DFT results

At the DFT-r2SCAN level, GaAl2B3 (P-3m1) shows a theoretical band gap of 0.00 eV.